EuBi$_{3}$ in No. 123, +1.5% equibiaxial strain in (001), other strain components zero
functional: AM05+U
D(E) averaged from about 0.4 eV below to about 0.4 eV above E$_{F}$: 0.544 states/eV per atom
maximum local spin moment: 6.769 Bohr magnetons